Computed values

orthorhombic TiHf3N4 (#65), -1% biaxial strain in the (100) plane / r²SCAN / lattice parameter a 6.335 Å / lattice constant b 8.827 Å / cell length c 3.127 Å / ρ 12.14 g/cm3 / average distance from each atom to its closest neighbor 2.204 Å / shortest Hf–X distance (X in the first shell) 2.207 Å
1T-TaSe2 (P-3m1), -4.5% biaxial strain in the (0001) plane, other dimensions held / r2SCAN+rVV10 / electronic DOS in a window of about ±0.2 eV centered on the Fermi energy 0.425 states/eV per atom / average electron speed at the Fermi level 6.555 10⁵ m/s / strain energy E_s 54.31 meV per atom / ⟨σ_∥⟩ (tension positive) -9.432 GPa
cubic GaB3P4 (#215) / LDA / theoretical electronic band gap 0.36 eV
K2MgO2 (Immm) / SCAN / volume 17.8 Å^3/atom